Calculated properties

When Hf on Ta's site in amorphous Ru37Ta37N26 (mean over sites) is calculated with r²SCAN (remark: not checked against measurements; a learned potential made the glass; only 2 sites gave a value; sites were chosen for an easy hop of the host's atom), the binding energy to a neighboring Ta vacancy (positive = attractive) is -0.09 eV, the barrier to jump into a neighbouring Ta vacancy is 1.17 eV and the activation energy offset from tantalum self-diffusion by vacancy hopping (migration energy difference minus vacancy binding energy) is -0.24 eV.
When Cu substituting for Ta in amorphous Ta39Al14N47 (mean over sites) is calculated with r²SCAN (remark: not checked against measurements; a learned potential made the glass; some hops differ from the host atom's; sites were chosen for an easy hop of the host's atom), the binding energy to a neighboring Ta vacancy (positive = attractive) is -0.58 eV and the activation energy offset from tantalum self-diffusion by vacancy hopping (migration energy difference minus vacancy binding energy) is -0.67 eV.
When B substituting for Ta in amorphous TaB2 (mean over sites) is calculated with r²SCAN (remark: not checked against measurements; a learned potential made the glass; some hops differ from the host atom's; sites were chosen for an easy hop of the host's atom), the binding energy to a neighboring Ta vacancy (positive = attractive) is -0.03 eV.
We ran PBEsol on r2SCAN geometries on Al on Ta's site in amorphous Ta50C25N25 (mean over sites) (remark: not checked against measurements; a learned potential made the glass; only 1 site gave a value; sites were chosen for an easy hop of the host's atom) and found that its binding energy to a neighboring Ta vacancy (positive = attractive) is 0.16 eV.
We ran r²SCAN on Ga substituting for Ta in amorphous Ta75Si25 (mean over sites) (remark: not checked against measurements; a learned potential made the glass; only 2 sites gave a value; sites were chosen for an easy hop of the host's atom) and found that its binding energy to a neighboring Ta vacancy (positive = attractive) is -0.12 eV.
When Zr substituting for Ta in amorphous Ta40W35Si25 (mean over sites) is calculated with PBEsol on r2SCAN geometries (remark: not checked against measurements; a learned potential made the glass; only 2 sites gave a value; sites were chosen for an easy hop of the host's atom), the binding energy to a neighboring Ta vacancy (positive = attractive) is 0.42 eV, the barrier to jump into a neighbouring Ta vacancy is 0.52 eV and the activation energy offset from tantalum self-diffusion by vacancy hopping (migration energy difference minus vacancy binding energy) is -0.77 eV.
When Sb substituting for Ta in amorphous Ta50Si20N30 (mean over sites) is calculated with PBEsol on r2SCAN geometries (remark: not checked against measurements; a learned potential made the glass; some hops differ from the host atom's; sites were chosen for an easy hop of the host's atom), the binding energy to a neighboring Ta vacancy (positive = attractive) is 0.84 eV and the activation energy offset from tantalum self-diffusion by vacancy hopping (migration energy difference minus vacancy binding energy) is -2.25 eV.
We ran PBEsol on r2SCAN geometries on Sb substituting for Ta in amorphous TaC (mean over sites) (remark: not checked against measurements; a learned potential made the glass; sites were chosen for an easy hop of the host's atom) and found that its binding energy to a neighboring Ta vacancy (positive = attractive) is 0.76 eV.